| Formula | Space group | Case | Method | Remark | Result |
|---|---|---|---|---|---|
| TiMo<sub>2</sub> | Cmcm, orthorhombic | - | PBEsol | - | density of states within about 0.2 eV of the Fermi level 0.825 states/eV per atom; shear modulus (Hill average) 73.31 GPa; Young's modulus (Hill average) 197.2 GPa; Poisson's ratio (Hill average) 0.345; longitudinal speed of sound in a polycrystal 5.978 km/s; transverse speed of sound in a polycrystal 2.908 km/s |
| MgAlIn<sub>2</sub> | I-4m2, tetragonal | +1.5% biaxial strain in the (001) plane | HSE06 | - | density of states within about 0.2 eV of the Fermi level 0.365 states/eV per atom; mean Fermi velocity 13.17 10⁵ m/s; mean in-plane stress, positive in tension 1.456 GPa |
| beta-PdCu | - | -1% biaxial strain in the (111) plane | SCAN | - | density of states within about 0.2 eV of the Fermi level 0.868 states/eV per atom; mean Fermi velocity 3.361 10⁵ m/s; energy relative to the unstrained cell 3.798 meV/atom; mean in-plane stress, positive in tension -3.821 GPa |
| rutile-type RuO<sub>2</sub> | - | +2.25% shear strain between [100] and [001] | LDA | - | density of states within about 0.2 eV of the Fermi level 0.584 states/eV per atom; energy relative to the unstrained cell 1.865 meV/atom; shear stress 2.636 GPa |
| Zr<sub>2</sub>InC MAX phase | - | - | HSE06 | - | density of states within about 0.2 eV of the Fermi level 0.226 states/eV per atom |
| WPdNi4 | F-43m | - | LDA | - | density of states within about 0.2 eV of the Fermi level 0.784 states/eV per atom |
| Pt<sub>2</sub>NiRu<sub>5</sub> | I4/mmm, tetragonal | on the lattice of Co2NiRu5 | PBEsol | - | density of states within about 0.2 eV of the Fermi level 1.094 states/eV per atom |
| SrIr<sub>2</sub>Si<sub>2</sub> | I4/mmm, tetragonal | - | PBEsol | - | density of states within about 0.2 eV of the Fermi level 0.277 states/eV per atom; shear modulus (Hill average) 93.51 GPa; Young's modulus (Hill average) 224.8 GPa; elastic constant C11 286.4 GPa; elastic constant C12 109.0 GPa; elastic constant C13 63.48 GPa |
| Sn<sub>2</sub>GeSi | Pmm2, orthorhombic | at 0.5 GPa | PBEsol | - | density of states within about 0.2 eV of the Fermi level 0.068 states/eV per atom |
| CoCu | Amm2, orthorhombic | - | AM05 | - | density of states within about 0.2 eV of the Fermi level 0.981 states/eV per atom; spin polarisation near the Fermi level -66.06 %; largest spin moment on one atom 1.545 μB |
| ScRhGe | P-62m, hexagonal | - | WC | - | density of states within about 0.2 eV of the Fermi level 0.417 states/eV per atom |
| Nb<sub>2</sub>MoZn | P4/mmm, tetragonal | -1.5% uniaxial strain along [110] | r2SCAN | - | density of states within about 0.2 eV of the Fermi level 0.441 states/eV per atom; energy relative to the unstrained cell 2.463 meV/atom; uniaxial stress, positive in tension -3.240 GPa |
| HfScZn<sub>2</sub> | Fm-3m, cubic | on the lattice of HfTiZn2 | r2SCAN | - | density of states within about 0.2 eV of the Fermi level 0.794 states/eV per atom; mean Fermi velocity 2.726 10⁵ m/s; Drude plasma energy (mean over directions) 3.477 eV; resistivity times mean free path, ρλ (mean over directions) 14.32 10⁻¹⁶ Ω m² |
| 2Ha-TaSe<sub>2</sub> | - | -0.8% uniaxial strain along [1-100] | SCAN | - | density of states within about 0.2 eV of the Fermi level 0.781 states/eV per atom |
| HfZrSn | P4/nmm, tetragonal | - | r2SCAN | - | density of states within about 0.2 eV of the Fermi level 0.696 states/eV per atom |
| ZrTe<sub>2</sub> | R-3m, rhombohedral | +2.4% uniaxial strain along [11-20], other dimensions held | r2SCAN+rVV10 | - | density of states within about 0.2 eV of the Fermi level 0.184 states/eV per atom; mean Fermi velocity 3.984 10⁵ m/s |
| LaTaNi<sub>2</sub>Ge<sub>2</sub> | P-3m1, trigonal | - | HSE06 | - | density of states within about 0.2 eV of the Fermi level 0.493 states/eV per atom |
| VIr<sub>2</sub>Ni<sub>2</sub> | C2/m, monoclinic | - | r2SCAN+rVV10 | doubtful: the average over energy may be far from the value at the Fermi level itself, and can even change the other way | density of states within about 0.2 eV of the Fermi level 1.203 states/eV per atom |
| TiNbNi<sub>2</sub>Zn<sub>2</sub> | P-3m1, trigonal | +2% uniaxial strain along [1-100] | optB88-vdW | - | density of states within about 0.2 eV of the Fermi level 0.471 states/eV per atom |
| TaWAl | Fmm2 | - | PBEsol | - | density of states within about 0.2 eV of the Fermi level 0.453 states/eV per atom; shear modulus (Hill average) 100.3 GPa; Young's modulus (Hill average) 258.2 GPa; Poisson's ratio (Hill average) 0.287; longitudinal speed of sound in a polycrystal 5.009 km/s; transverse speed of sound in a polycrystal 2.739 km/s |
| Mo<sub>8</sub>NbW | P-1, triclinic | - | rev-vdW-DF2 | - | density of states within about 0.2 eV of the Fermi level 0.554 states/eV per atom |
| InGa<sub>2</sub>N<sub>2</sub>As | P3m1, trigonal | - | r2SCAN+D4 | - | density of states within about 0.2 eV of the Fermi level 0.079 states/eV per atom |
| TaMo<sub>2</sub>N | Cmmm, orthorhombic | - | MS1 | - | density of states within about 0.2 eV of the Fermi level 0.580 states/eV per atom; mean Fermi velocity 4.391 10⁵ m/s |
| La2Ru4ZnSn3 | P-4m2 | on the lattice of La2Ru4ZnGe3 | r2SCAN | - | density of states within about 0.2 eV of the Fermi level 0.431 states/eV per atom |
| HfW<sub>2</sub>C<sub>2</sub> | R-3m, rhombohedral | - | r2SCAN-L | - | density of states within about 0.2 eV of the Fermi level 0.438 states/eV per atom |
| Mg4CuAg | P4/mmm | - | r2SCAN | - | density of states within about 0.2 eV of the Fermi level 0.255 states/eV per atom; Drude plasma energy (mean over directions) 7.418 eV; Drude plasma energy (in the basal plane) 7.482 eV; Drude plasma energy (along c) 7.288 eV; resistivity times mean free path, ρλ (mean over directions) 11.36 10⁻¹⁶ Ω m²; resistivity times mean free path, ρλ (in the basal plane) 11.00 10⁻¹⁶ Ω m² |
| Ba2Pt2RhAuB4 | C222 | - | vdW-DF3-opt2 | - | density of states within about 0.2 eV of the Fermi level 0.330 states/eV per atom |
| Ta<sub>3</sub>ZrN<sub>4</sub> | P-6m2, hexagonal | on the lattice of Ta3NbN4 | r2SCAN | - | density of states within about 0.2 eV of the Fermi level 0.244 states/eV per atom |
| ReTe2 | P63/mmc | - | TM | - | density of states within about 0.2 eV of the Fermi level 0.781 states/eV per atom |
| NbWSeTe<sub>3</sub> | P3m1, trigonal | - | HSE06 | - | density of states within about 0.2 eV of the Fermi level 0.444 states/eV per atom |
| HfIn<sub>3</sub>N<sub>4</sub> | Pm-3m, cubic | +1.6% biaxial strain in the (110) plane, other dimensions held | r2SCAN | - | density of states within about 0.2 eV of the Fermi level 0.270 states/eV per atom; energy relative to the unstrained cell 8.071 meV/atom; mean in-plane stress, positive in tension 6.186 GPa |
| La<sub>2</sub>CCl | R-3m, rhombohedral | - | PBEsol | - | density of states within about 0.2 eV of the Fermi level 0.390 states/eV per atom; mean Fermi velocity 4.975 10⁵ m/s; Drude plasma energy (mean over directions) 3.623 eV; Drude plasma energy (in the basal plane) 4.204 eV; Drude plasma energy (along c) 2.007 eV; resistivity times mean free path, ρλ (mean over directions) 20.58 10⁻¹⁶ Ω m² |